Calculated properties

PBEsol gives NbPt4 in I4/m an electronic density of states near the Fermi level (within about 0.2 eV) of 1.025 states/eV per atom, a Hill-averaged shear modulus GH of 105.5 GPa, an E_VRH of 281.1 GPa, an elastic modulus C11 of 401.4 GPa, an elastic modulus C12 of 205.7 GPa and an elastic modulus C13 of 228.7 GPa.
rev-vdW-DF2 gives PtSnTe3S in P3m1 (uniaxial strain ε = +1% along [11-20]) an electronic density of states near the Fermi level (within about 0.2 eV) of 0.498 states/eV per atom, an energy relative to the unstrained structure of 0.434 meV per atom and a σ_uniaxial (tensile > 0) of 0.561 GPa.